Relaxed structures from a DFT study of AlH3(N(CH3)3) adsorbed on Pt(111)

They can include metastable forms and reference structures, such as a clean host or a free molecule. Learned potentials proposed many of the starting structures, and made any amorphous part.

A slab (AlC3H12NPt76), relaxed in rev-vdW-DF2 with the first 38 atoms held:
93
Lattice="12.1874 0 0 -6.0937 10.5546 0 0 0 27.5" pbc="T T F"
Pt 0 0 6
Pt 4.811 0.555 6
Pt 9.622 1.111 6
Pt 2.245 1.667 6
Pt 7.056 2.222 6
Pt -0.321 2.777 6
Pt 4.49 3.333 6
Pt 9.301 3.889 6
Pt 1.924 4.444 6
Pt 6.735 5 6
Pt -0.641 5.555 6
Pt 4.169 6.111 6
Pt -3.207 6.666 6
Pt 1.604 7.222 6
Pt 6.414 7.777 6
Pt -0.962 8.333 6
Pt 3.849 8.888 6
Pt -3.528 9.444 6
Pt 1.283 9.999 6
Pt 3.207 0.37 8.283
Pt 8.018 0.926 8.283
Pt 0.641 1.481 8.283
Pt 5.452 2.037 8.283
Pt 10.263 2.592 8.283
Pt 2.886 3.148 8.283
Pt 7.697 3.703 8.283
Pt 0.321 4.259 8.283
Pt 5.132 4.814 8.283
Pt -2.245 5.37 8.283
Pt 2.566 5.925 8.283
Pt 7.377 6.481 8.283
Pt 0 7.036 8.283
Pt 4.811 7.592 8.283
Pt -2.566 8.147 8.283
Pt 2.245 8.703 8.283
Pt -5.132 9.258 8.283
Pt -0.321 9.814 8.283
Pt 4.49 10.369 8.283
Pt 1.605 0.182 10.542
Pt 6.416 0.737 10.543
Pt 11.227 1.29 10.541
Pt 3.851 1.849 10.544
Pt 8.663 2.402 10.542
Pt 1.285 2.96 10.544
Pt 6.097 3.515 10.542
Pt -1.279 4.071 10.545
Pt 3.529 4.626 10.545
Pt 8.342 5.181 10.544
Pt 0.965 5.736 10.543
Pt 5.778 6.292 10.541
Pt -1.6 6.847 10.545
Pt 3.209 7.402 10.545
Pt -4.166 7.959 10.542
Pt 0.644 8.513 10.545
Pt 5.455 9.068 10.543
Pt -1.923 9.627 10.541
Pt 2.888 10.18 10.544
Pt 0.009 0.004 12.838
Pt 4.819 0.56 12.839
Pt 9.629 1.115 12.839
Pt 2.255 1.664 12.837
Pt 7.063 2.226 12.837
Pt -0.316 2.774 12.834
Pt 4.502 3.334 12.838
Pt 9.303 3.89 12.837
Pt 1.936 4.442 12.846
Pt 6.742 5.003 12.839
Pt -0.641 5.559 12.846
Pt 4.183 6.115 12.835
Pt -3.207 6.671 12.837
Pt 1.614 7.232 12.846
Pt 6.421 7.782 12.838
Pt -0.959 8.342 12.835
Pt 3.86 8.897 12.838
Pt -3.521 9.446 12.837
Pt 1.291 10.009 12.838
H 1.772 4.518 15.125
H -0.502 5.597 15.108
H 1.569 7.02 15.145
C 1.721 4.541 16.248
C -0.467 5.597 16.233
C 1.542 6.963 16.266
H 1.253 3.611 16.595
H 2.742 4.617 16.642
H -0.913 4.663 16.595
H -1.042 6.457 16.599
H 2.571 7.023 16.644
H 0.953 7.808 16.645
N 0.927 5.696 16.692
Al 0.899 5.676 18.811
H 0.198 4.247 19.016
H 0.008 6.992 19.039
H 2.481 5.783 19.06

A slab (AlC3H12NPt76), relaxed in rev-vdW-DF2 with the first 38 atoms held:
93
Lattice="12.1874 0 0 -6.0937 10.5546 0 0 0 27.5" pbc="T T F"
Pt 0 0 6
Pt 4.811 0.555 6
Pt 9.622 1.111 6
Pt 2.245 1.667 6
Pt 7.056 2.222 6
Pt -0.321 2.777 6
Pt 4.49 3.333 6
Pt 9.301 3.889 6
Pt 1.924 4.444 6
Pt 6.735 5 6
Pt -0.641 5.555 6
Pt 4.169 6.111 6
Pt -3.207 6.666 6
Pt 1.604 7.222 6
Pt 6.414 7.777 6
Pt -0.962 8.333 6
Pt 3.849 8.888 6
Pt -3.528 9.444 6
Pt 1.283 9.999 6
Pt 3.207 0.37 8.283
Pt 8.018 0.926 8.283
Pt 0.641 1.481 8.283
Pt 5.452 2.037 8.283
Pt 10.263 2.592 8.283
Pt 2.886 3.148 8.283
Pt 7.697 3.703 8.283
Pt 0.321 4.259 8.283
Pt 5.132 4.814 8.283
Pt -2.245 5.37 8.283
Pt 2.566 5.925 8.283
Pt 7.377 6.481 8.283
Pt 0 7.036 8.283
Pt 4.811 7.592 8.283
Pt -2.566 8.147 8.283
Pt 2.245 8.703 8.283
Pt -5.132 9.258 8.283
Pt -0.321 9.814 8.283
Pt 4.49 10.369 8.283
Pt 1.605 0.179 10.541
Pt 6.417 0.738 10.544
Pt 11.229 1.291 10.543
Pt 3.852 1.85 10.545
Pt 8.663 2.405 10.542
Pt 1.287 2.96 10.545
Pt 6.095 3.515 10.545
Pt -1.279 4.07 10.544
Pt 3.531 4.626 10.543
Pt 8.344 5.181 10.541
Pt 0.966 5.736 10.545
Pt 5.775 6.292 10.545
Pt -1.6 6.848 10.542
Pt 3.21 7.402 10.544
Pt -4.166 7.957 10.543
Pt 0.643 8.516 10.541
Pt 5.454 9.069 10.544
Pt -1.923 9.626 10.542
Pt 2.888 10.181 10.542
Pt 0.008 0.005 12.839
Pt 4.822 0.554 12.837
Pt 9.63 1.116 12.837
Pt 2.251 1.664 12.835
Pt 7.069 2.223 12.837
Pt -0.318 2.779 12.837
Pt 4.503 3.333 12.846
Pt 9.309 3.893 12.838
Pt 1.925 4.447 12.846
Pt 6.75 5.005 12.835
Pt -0.64 5.561 12.838
Pt 4.179 6.122 12.845
Pt -3.2 6.672 12.838
Pt 1.607 7.231 12.835
Pt 6.426 7.787 12.837
Pt -0.955 8.336 12.837
Pt 3.857 8.899 12.838
Pt -3.518 9.448 12.838
Pt 1.291 10.004 12.839
H 4.411 3.473 15.127
H 2.089 4.437 15.12
H 4.086 5.965 15.127
C 2.135 4.438 16.244
C 4.382 3.514 16.25
C 4.058 5.922 16.25
H 3.982 2.563 16.624
H 1.752 3.476 16.608
H 5.404 3.664 16.62
H 1.51 5.258 16.618
H 5.08 6.052 16.63
H 3.415 6.733 16.615
N 3.524 4.624 16.691
Al 3.516 4.623 18.81
H 2.905 3.156 19.034
H 5.09 4.828 19.044
H 2.55 5.884 19.035

A slab (AlC3H12NPt76), relaxed in rev-vdW-DF2 with the first 38 atoms held:
93
Lattice="12.1874 0 0 -6.0937 10.5546 0 0 0 27.5" pbc="T T F"
Pt 0 0 6
Pt 4.811 0.555 6
Pt 9.622 1.111 6
Pt 2.245 1.667 6
Pt 7.056 2.222 6
Pt -0.321 2.777 6
Pt 4.49 3.333 6
Pt 9.301 3.889 6
Pt 1.924 4.444 6
Pt 6.735 5 6
Pt -0.641 5.555 6
Pt 4.169 6.111 6
Pt -3.207 6.666 6
Pt 1.604 7.222 6
Pt 6.414 7.777 6
Pt -0.962 8.333 6
Pt 3.849 8.888 6
Pt -3.528 9.444 6
Pt 1.283 9.999 6
Pt 3.207 0.37 8.283
Pt 8.018 0.926 8.283
Pt 0.641 1.481 8.283
Pt 5.452 2.037 8.283
Pt 10.263 2.592 8.283
Pt 2.886 3.148 8.283
Pt 7.697 3.703 8.283
Pt 0.321 4.259 8.283
Pt 5.132 4.814 8.283
Pt -2.245 5.37 8.283
Pt 2.566 5.925 8.283
Pt 7.377 6.481 8.283
Pt 0 7.036 8.283
Pt 4.811 7.592 8.283
Pt -2.566 8.147 8.283
Pt 2.245 8.703 8.283
Pt -5.132 9.258 8.283
Pt -0.321 9.814 8.283
Pt 4.49 10.369 8.283
Pt 1.607 0.18 10.543
Pt 6.418 0.737 10.543
Pt 11.227 1.292 10.543
Pt 3.851 1.847 10.542
Pt 8.662 2.404 10.542
Pt 1.286 2.957 10.543
Pt 6.096 3.513 10.542
Pt -1.28 4.069 10.543
Pt 3.532 4.626 10.544
Pt 8.343 5.182 10.542
Pt 0.967 5.735 10.543
Pt 5.775 6.293 10.544
Pt -1.599 6.848 10.542
Pt 3.212 7.403 10.545
Pt -4.167 7.958 10.545
Pt 0.646 8.514 10.542
Pt 5.455 9.068 10.545
Pt -1.92 9.624 10.542
Pt 2.891 10.179 10.545
Pt 0.012 0.012 12.834
Pt 4.82 0.559 12.837
Pt 9.631 1.119 12.838
Pt 2.255 1.672 12.839
Pt 7.066 2.222 12.838
Pt -0.312 2.782 12.838
Pt 4.501 3.331 12.837
Pt 9.311 3.891 12.838
Pt 1.929 4.445 12.837
Pt 6.75 4.994 12.832
Pt -0.633 5.558 12.838
Pt 4.176 6.109 12.846
Pt -3.193 6.666 12.837
Pt 1.604 7.224 12.835
Pt 6.429 7.781 12.846
Pt -0.955 8.336 12.838
Pt 3.854 8.896 12.848
Pt -3.515 9.451 12.837
Pt 1.287 10.003 12.838
H 4.236 6.221 15.115
H 6.297 7.67 15.118
H 4.019 8.721 15.163
C 4.269 6.245 16.24
C 6.262 7.633 16.242
C 4.064 8.665 16.283
H 4.87 5.396 16.589
H 3.242 6.162 16.619
H 6.846 6.768 16.58
H 6.7 8.559 16.635
N 4.87 7.506 16.698
H 3.042 8.564 16.671
H 4.519 9.589 16.663
Al 4.895 7.466 18.816
H 5.807 6.159 19.009
H 3.315 7.325 19.06
H 5.572 8.9 19.063

A slab (AlC3H12NPt76), relaxed in rev-vdW-DF2 with the first 38 atoms held:
93
Lattice="12.1874 0 0 -6.0937 10.5546 0 0 0 27.5" pbc="T T F"
Pt 0 0 6
Pt 4.811 0.555 6
Pt 9.622 1.111 6
Pt 2.245 1.667 6
Pt 7.056 2.222 6
Pt -0.321 2.777 6
Pt 4.49 3.333 6
Pt 9.301 3.889 6
Pt 1.924 4.444 6
Pt 6.735 5 6
Pt -0.641 5.555 6
Pt 4.169 6.111 6
Pt -3.207 6.666 6
Pt 1.604 7.222 6
Pt 6.414 7.777 6
Pt -0.962 8.333 6
Pt 3.849 8.888 6
Pt -3.528 9.444 6
Pt 1.283 9.999 6
Pt 3.207 0.37 8.283
Pt 8.018 0.926 8.283
Pt 0.641 1.481 8.283
Pt 5.452 2.037 8.283
Pt 10.263 2.592 8.283
Pt 2.886 3.148 8.283
Pt 7.697 3.703 8.283
Pt 0.321 4.259 8.283
Pt 5.132 4.814 8.283
Pt -2.245 5.37 8.283
Pt 2.566 5.925 8.283
Pt 7.377 6.481 8.283
Pt 0 7.036 8.283
Pt 4.811 7.592 8.283
Pt -2.566 8.147 8.283
Pt 2.245 8.703 8.283
Pt -5.132 9.258 8.283
Pt -0.321 9.814 8.283
Pt 4.49 10.369 8.283
Pt 1.606 0.179 10.541
Pt 6.417 0.738 10.543
Pt 11.229 1.291 10.543
Pt 3.852 1.849 10.545
Pt 8.664 2.405 10.542
Pt 1.288 2.959 10.545
Pt 6.096 3.515 10.544
Pt -1.278 4.069 10.544
Pt 3.531 4.625 10.543
Pt 8.345 5.181 10.541
Pt 0.967 5.735 10.545
Pt 5.775 6.292 10.545
Pt -1.599 6.848 10.542
Pt 3.211 7.402 10.545
Pt -4.166 7.957 10.543
Pt 0.644 8.515 10.541
Pt 5.455 9.069 10.544
Pt -1.922 9.625 10.542
Pt 2.888 10.181 10.542
Pt 0.009 0.004 12.839
Pt 4.823 0.553 12.837
Pt 9.631 1.115 12.837
Pt 2.252 1.664 12.835
Pt 7.071 2.222 12.836
Pt -0.316 2.779 12.837
Pt 4.504 3.332 12.846
Pt 9.31 3.892 12.838
Pt 1.927 4.446 12.846
Pt 6.752 5.005 12.833
Pt -0.638 5.56 12.838
Pt 4.181 6.122 12.846
Pt -3.198 6.671 12.837
Pt 1.609 7.23 12.836
Pt 6.427 7.786 12.837
Pt -0.954 8.335 12.837
Pt 3.858 8.898 12.838
Pt -3.517 9.447 12.838
Pt 1.293 10.003 12.838
H 4.484 3.475 15.108
H 2.144 4.391 15.149
H 4.1 5.963 15.125
C 4.481 3.516 16.232
C 4.095 5.915 16.248
C 2.211 4.381 16.27
H 4.117 2.554 16.614
H 1.863 3.406 16.634
H 5.508 3.694 16.576
H 5.12 6.07 16.608
H 3.438 6.707 16.628
N 3.603 4.602 16.693
H 1.572 5.18 16.667
Al 3.641 4.592 18.812
H 3.072 3.108 19.042
H 5.214 4.835 19.013
H 2.648 5.828 19.062

A slab (AlC3H12NPt76), relaxed in rev-vdW-DF2 with the first 38 atoms held:
93
Lattice="12.1874 0 0 -6.0937 10.5546 0 0 0 27.5" pbc="T T F"
Pt 0 0 6
Pt 4.811 0.555 6
Pt 9.622 1.111 6
Pt 2.245 1.667 6
Pt 7.056 2.222 6
Pt -0.321 2.777 6
Pt 4.49 3.333 6
Pt 9.301 3.889 6
Pt 1.924 4.444 6
Pt 6.735 5 6
Pt -0.641 5.555 6
Pt 4.169 6.111 6
Pt -3.207 6.666 6
Pt 1.604 7.222 6
Pt 6.414 7.777 6
Pt -0.962 8.333 6
Pt 3.849 8.888 6
Pt -3.528 9.444 6
Pt 1.283 9.999 6
Pt 3.207 0.37 8.283
Pt 8.018 0.926 8.283
Pt 0.641 1.481 8.283
Pt 5.452 2.037 8.283
Pt 10.263 2.592 8.283
Pt 2.886 3.148 8.283
Pt 7.697 3.703 8.283
Pt 0.321 4.259 8.283
Pt 5.132 4.814 8.283
Pt -2.245 5.37 8.283
Pt 2.566 5.925 8.283
Pt 7.377 6.481 8.283
Pt 0 7.036 8.283
Pt 4.811 7.592 8.283
Pt -2.566 8.147 8.283
Pt 2.245 8.703 8.283
Pt -5.132 9.258 8.283
Pt -0.321 9.814 8.283
Pt 4.49 10.369 8.283
Pt 1.607 0.183 10.542
Pt 6.417 0.736 10.544
Pt 11.23 1.292 10.542
Pt 3.853 1.847 10.545
Pt 8.664 2.404 10.542
Pt 1.286 2.96 10.542
Pt 6.095 3.516 10.542
Pt -1.281 4.07 10.543
Pt 3.529 4.627 10.542
Pt 8.342 5.18 10.543
Pt 0.964 5.737 10.543
Pt 5.776 6.293 10.543
Pt -1.6 6.849 10.545
Pt 3.211 7.405 10.542
Pt -4.165 7.957 10.543
Pt 0.643 8.516 10.545
Pt 5.457 9.07 10.542
Pt -1.92 9.625 10.545
Pt 2.888 10.181 10.545
Pt 0.006 0.006 12.838
Pt 4.815 0.565 12.847
Pt 9.633 1.121 12.836
Pt 2.248 1.673 12.837
Pt 7.068 2.237 12.832
Pt -0.312 2.783 12.837
Pt 4.498 3.344 12.837
Pt 9.311 3.896 12.839
Pt 1.934 4.447 12.838
Pt 6.743 5.006 12.838
Pt -0.631 5.556 12.838
Pt 4.179 6.116 12.838
Pt -3.203 6.669 12.838
Pt 1.617 7.219 12.834
Pt 6.422 7.782 12.838
Pt -0.956 8.332 12.847
Pt 3.862 8.89 12.837
Pt -3.528 9.447 12.835
Pt 1.297 10.005 12.846
H 4.927 0.452 15.112
H 1.141 9.999 15.109
H -0.883 8.512 15.161
C 4.972 0.438 16.236
C 1.103 10.019 16.234
C -0.853 8.579 16.281
H 3.951 0.323 16.623
H 7.606 0.422 16.578
H 5.4 1.388 16.579
H 1.712 9.19 16.616
H -0.229 7.761 16.665
H -1.876 8.483 16.666
N -0.286 9.873 16.693
Al -0.261 9.922 18.812
H 6.472 0.828 18.997
H 0.684 8.649 19.058
H -1.837 9.752 19.061
